With DFT-PBEsol, we obtain for Mg6SiSn2 (Immm) an enthalpy of formation of -0.19 eV/atom. Calculations on a (010) slab of HZO (HfZrO₄) (Pc, #7) (5.0 Å thin film) with DFT-PBEsol yield a mean distance to the closest neighbouring atom of 1.997 angstrom, a slab thickness d between the centres of the outermost atoms of 4.196 angstrom and a separation of the closest pair of atoms of 1.938 angstrom. With DFT-PBEsol, we obtain for a (110) slab of NiRuSi₂ (P4/mmm, #123) (8.2 Å thin film) a surface energy σ of 1.31 J m⁻². Calculations on the point defect Se_S⁰ (site 1 of 2) in Cd₅S₂SeTe₂ (Cm, #8) (30-atom host supercell, chemical potentials taken from the elemental phases) with DFT (LDA) yield a formation energy E_f of 0.18 eV. With DFT-PBE, we obtain for a (101̄0) slab of GeMg₅ (R32, #155) (7.8 Å thin film) a density of states within about 0.2 eV of the Fermi energy of 0.425 states/eV per atom. Calculations on the point defect V_B⁰ in calcite-type gallium borate (40-atom supercell) with DFT (LDA) yield a total spin moment per cell of 3 μ_B and a max. atomic spin moment ms of 0.884 μ_B. Calculations on a neutral C vacancy (site 2 of 4) in MgHfOs2C4 (P4mm) (32-atom cell, from the pure elements) with DFT-PBE yield a formation energy E_f of -0.36 eV. With AM05, we obtain for Li substituting for Mg in MgCuSn (F-43m) (1 in 8) a density of states within about 0.4 eV of the Fermi energy of 0.345 states/eV per atom. Calculations on CMgMn₃ (Pm3̄m, #221) with DFT (LDA) yield a density of states within about 0.4 eV of the Fermi energy of 1.005 states/eV per atom, a spin polarisation in the vicinity of the Fermi level of -20.20 % and a max. atomic spin moment ms of 1.499 μ_B. With DFT (r2SCAN), we obtain for HfN₃TiV (P3m1, #156) an enthalpy of formation of -1.69 eV/atom. With DFT-PBE, we obtain for Fe3Co (Cmmm) a density of states within about 0.2 eV of the Fermi energy of 0.713 states/eV per atom, an average band velocity magnitude at EF of 3.610 10⁵ m/s, a spin polarisation in the vicinity of the Fermi level of -16.86 % and a max. atomic spin moment ms of 2.518 μ_B. With DFT-PBEsol, we obtain for a neutral Ge vacancy in WGe2 (I4/mmm) (27-atom cell) an avg. 1NN radial relaxation around the defect (+ outward, − inward) of -0.035 angstrom and a maximum atomic displacement in the host lattice of 0.335 angstrom. With DFT (r2SCAN), we obtain for a neutral Bi-on-Se antisite in a sheet of BiSbSeTe2 (20-atom cell) a work function φ of 5.12 eV. With PET-OMat-S (machine-learned potential), we obtain for CoGeNiSi (P2₁/m, #11) (remark: without LO-TO splitting) a maximum zone-center phonon frequency (no LO-TO splitting) of 396 cm⁻¹. With SCAN, we obtain for the point defect V_B⁰ in B₂O₆PbSn (R3̄, #148) (40-atom host supercell, chemical potentials taken from the elemental phases) (remark: doubtful: it includes the strain energy of another functional's geometry) a formation energy E_f of 10.76 eV. Calculations on C₅Ge₃Si₇Sn (Cm, #8) with DFT (LDA) yield a transverse elastic wave velocity in the polycrystal of 4.257 km s⁻¹ and an elastic Debye temperature θD of 583.6 K.